Simulation summary

Formula & Symmetry & Case & Functional & Remark & E$_{form}$ [eV] \\
\hline
AtBrGe & P3m1 & neutral point defect V$_{\mathrm{At}}$, 27-atom cell, from the pure elements & r2SCAN & doubtful: it includes the strain energy of another functional's geometry & 2.40 \\
AgCu$_{19}$ & P$\bar{1}$ & neutral point defect V$_{\mathrm{Cu}}$ (site 9 of 10), 40-atom cell, Ag-rich & PET-MAD-S 1.6 (machine-learned potential) & - & 1.26 \\
Au$_6$Mg & P4/mmm & neutral point defect V$_{\mathrm{Au}}$ (12-fold site), 28-atom cell, Mg-rich & MACE-MPA-0 (machine-learned potential) & - & 0.16 \\
CSY$_2$ & R$\bar{3}$m & neutral point defect Cu$_{\mathrm{i}}$, 28-atom cell, from the pure elements & PBEsol & - & 2.03 \\
IrO$_5$Ti$_2$ & C2/m & neutral point defect V$_{\mathrm{Ti}}$ (site 2 of 2), 48-atom cell, from the pure elements & BEEF-vdW & doubtful: it includes the strain energy of another functional's geometry & 2.30 \\
As$_4$AuPt$_3$Sr$_2$ & P$\bar{4}$m2 & neutral point defect Sr$_{\mathrm{Au}}$, 40-atom cell, from the pure elements & r2SCAN+SOC & doubtful: it includes the strain energy of another functional's geometry & -0.49 \\
CuMnS$_4$Zr & Imma & neutral point defect Cu$_{\mathrm{Zr}}$, 28-atom cell, from the pure elements & MACE-MPA-0 (machine-learned potential) & - & 4.54 \\
BaRh$_2$Zn$_2$ & I4/mmm & neutral point defect V$_{\mathrm{Rh}}$, 25-atom cell, from the pure elements & HSE06 & doubtful: it includes the strain energy of another functional's geometry & 0.56 \\
C$_6$Nb$_4$TaTi & P1 & neutral point defect V$_{\mathrm{Nb}}$ (site 1 of 4), 36-atom cell, from the pure elements & MACE-MPA-0 (machine-learned potential) & - & 4.94 \\
ordered Sn$_{0.375}$Ge$_{0.25}$Si$_{0.375}$ & P3m1 & neutral point defect V$_{\mathrm{Ge}}$ (next to 4 Si), 32-atom cell, from the pure elements & r2SCAN & doubtful: the cell's symmetry or starting geometry may have kept it from a lower structure & 1.72 \\
ordered InSe$_{0.75}$S$_{0.25}$ & Pmm2 & neutral point defect S$_{\mathrm{Se}}$ (site 3 of 3), 32-atom cell, from the pure elements & PET-OMAD-S+D3(BJ) (machine-learned potential) & - & -0.32 \\
Ti3NbCo8 & Cm & neutral Ti vacancy (next to 12 Co, 3 Nb and 1 Ti), 36-atom cell, from the pure elements & SevenNet-l3i5 (machine-learned potential) & - & 2.70 \\